{"formula": "chalcopyrite BeGeAs2", "xc": "an estimate of the branch point (r²SCAN+rVV10)", "E_CNL − EV [eV]": 0.00}
{"formula": "InGaAs2 (100) [P-4m2] [zincblende (110)]/FeSi (100) [P2_13]", "xc": "r²SCAN+rVV10 with HSE06 band edges", "valence band offset Ev(InGaAs2) − Ev(FeSi) [eV]": -0.190, "conduction band offset Ec(InGaAs2) − Ec(FeSi) [eV]": -1.09}
{"formula": "ZrTe (10-10) [P-6m2] on a ZnCO3 (10-14) [R-3c] substrate", "xc": "r²SCAN+rVV10", "remark": "this method failed a lab check: work of separation", "interfacial work of separation [J m-2]": 0.328}
{"formula": "Y6WO12 (10-11) [R-3] on a CuGaS2 (110) [I-42d] substrate", "xc": "r²SCAN+rVV10", "interfacial work of separation [J m-2]": 1.27, "minimum interfacial distance [angstrom]": 1.84, "dipole potential step across the interface [eV]": -2.86}
{"formula": "MoSTe/SbI3 heterobilayer", "xc": "HSE06 with r²SCAN's spin-orbit shift", "theoretical band gap of SbI3 [eV]": 2.42, "theoretical band gap of MoSTe [eV]": 1.49}
{"formula": "TiN(001) on Li3PO4(110) (lithiophosphate structure)", "xc": "r²SCAN+rVV10", "remark": "this method failed a lab check: a work of adhesion's change between two substrates", "interfacial work of separation [J m-2]": 0.780, "work of adhesion (capped at twice the metal surface energy) [J m-2]": 0.777, "contact angle [deg]": 124}
{"formula": "Au (110) [Fm-3m] on a CdSnP2 (110) [I-42d] substrate", "xc": "r²SCAN+rVV10", "remark": "this method failed a lab check: work of separation", "interfacial work of separation [J m-2]": 1.66}
{"formula": "monolayer WS2 on 1T-TaS2", "xc": "r²SCAN+rVV10", "unrelaxed work of separation W_sep [J m-2]": 0.307, "interlayer spacing at the contact [angstrom]": 3.27, "contact work function [eV]": 5.20}
{"formula": "Sn4GeTe4Se", "sg": "R3m", "xc": "DFT-HSE06", "minimum direct CB1–CB2 splitting near the CBM (HSE06, up to 5 eV) [eV]": 0.29}
{"formula": "Pnma PtSi(101) on R-3m GaGeTe(0001)", "xc": "r²SCAN+rVV10 with HSE06 band edges", "remark": "this method failed a lab check: a barrier's change between two metals on one substrate", "barrier height ΦBn [eV]": 0.367, "barrier height ΦBp [eV]": 0.437}
{"formula": "Sr3P2O8 (01-12) [R-3m] covered by TbHg (110) [Pm-3m], fit 2", "xc": "r²SCAN+rVV10 with HSE06 band edges", "remark": "this method failed a lab check: a barrier's change between two metals on one substrate; 4f levels left out", "barrier height ΦBn [eV]": 2.53, "barrier height ΦBp [eV]": 5.01}
{"formula": "YZn (100) [Pm-3m] on a ThN (100) [Fm-3m] substrate", "xc": "r²SCAN+rVV10", "interfacial work of separation [J m-2]": 2.70, "minimum interfacial distance [angstrom]": 2.21, "V_CPD [eV]": 1.85}
{"formula": "AgAlTe2 (110) [I-42d] covered by VB2 (10-12) [P6/mmm]", "xc": "r²SCAN+rVV10 with HSE06 band edges", "remark": "this method failed a lab check: a barrier's change between two metals on one substrate", "barrier height ΦBn [eV]": 0.912, "barrier height ΦBp [eV]": 1.05}
{"formula": "InSb0.0625P0.9375/CdS interface, (110) orientation, at the in-plane lattice constant of InSb0.0625P0.9375", "xc": "HSE06 + spin-orbit coupling", "valence band offset Ev(InP0.9375Sb0.0625) − Ev(CdS) [eV]": 1.06, "theoretical band gap of InSb0.0625P0.9375 [eV]": 1.11, "theoretical band gap of CdS [eV]": 2.03}
{"formula": "LiAlGe (110) [F-43m] covered by Ni2Si (001) [Pnma]", "xc": "r²SCAN+rVV10 with HSE06 band edges", "remark": "this method failed a lab check: a barrier's change between two metals on one substrate", "barrier height ΦBn [eV]": 0.205, "barrier height ΦBp [eV]": 0.120}
{"formula": "RbLuSe2 (11-20) [R-3m]/NaHF2 (11-20) [R-3m], fit 2", "xc": "r²SCAN+rVV10 with HSE06 band edges", "valence band offset Ev(RbLuSe2) − Ev(NaHF2) [eV]": 5.59, "conduction band offset Ec(RbLuSe2) − Ec(NaHF2) [eV]": -1.17}
{"formula": "Fm-3m Au(111) on Fm-3m Rb2Se(111)", "xc": "r²SCAN+rVV10", "remark": "this method failed a lab check: work of separation", "interfacial work of separation [J m-2]": 0.458}
{"formula": "AgTaO3/Ba0.5Pb0.5Ti0.25Ge0.75O3 interface, (001) orientation, at the in-plane lattice constant of PbTiO3", "xc": "a dielectric-dependent hybrid + spin-orbit coupling", "valence band offset Ev(AgTaO3) − Ev(Ba0.5Pb0.5Ti0.25Ge0.75O3) [eV]": -0.217, "theoretical band gap of AgTaO3 [eV]": 3.33, "theoretical band gap of Ba0.5Pb0.5Ti0.25Ge0.75O3 [eV]": 2.74}
{"formula": "Ba3As14 (010) [P2_1/c] covered by HfC (100) [Fm-3m], fit 2", "xc": "r²SCAN+rVV10 with HSE06 band edges", "remark": "this method failed a lab check: a barrier's change between two metals on one substrate", "barrier height ΦBn [eV]": 0.686, "barrier height ΦBp [eV]": 1.07}
{"formula": "SrSi/Si (001) contact", "xc": "r²SCAN with HSE06 band edges", "barrier height ΦBn [eV]": 0.393, "barrier height ΦBp [eV]": 0.726}
{"formula": "V6Cr5Co", "sg": "Immm", "xc": "r²SCAN+rVV10", "formation enthalpy [eV atom⁻¹]": -0.03}
{"formula": "SrMg2As2 (10-11) [P-3m1] on an InP (110) [F-43m] substrate", "xc": "r²SCAN+rVV10", "interfacial work of separation [J m-2]": 0.524, "minimum interfacial distance [angstrom]": 2.46, "dipole potential step across the interface [eV]": -1.31}
{"formula": "Nb3Al2C", "sg": "P4132", "xc": "DFT-r2SCAN", "shear modulus [GPa]": 123, "elastic modulus (E) [GPa]": 307}
{"formula": "V2C (010) [Pbcn] on a Pd3B (110) [Pnma] substrate", "xc": "r²SCAN+rVV10", "interfacial work of separation [J m-2]": 4.51, "minimum interfacial distance [angstrom]": 1.55, "V_CPD [eV]": -1.21}